Calculated properties

| formula | space group | case | functional | result |
|---|---|---|---|---|
| V2NbC2 | C2/c | - | r2SCAN+SOC | density of states within about 0.2 eV of the Fermi level 0.517 states/eV per atom |
| Al3B2P3N2 | R3m | - | PBEsol | density of states within about 0.2 eV of the Fermi level 0.176 states/eV per atom |
| LuIn3GaN5 | R3m | - | PET-OMat-S (machine-learned potential) | elastic constant C44 37.71 GPa; Poisson's ratio (Hill average) 0.317; longitudinal speed of sound in a polycrystal 5.211 km/s; transverse speed of sound in a polycrystal 2.696 km/s; elastic Debye temperature 361.2 K |
| ZrW2AlC2 | P6_3/mmc | cell parameters taken from ZrTa2AlC2 | PBEsol | resistivity from phonons at 300 K (in the basal plane) 76.41 μΩ cm; resistivity from phonons at 300 K (along c) 144.9 μΩ cm; electron-phonon coupling constant λ 0.843; electrons' mean free path at 300 K 1.926 nm |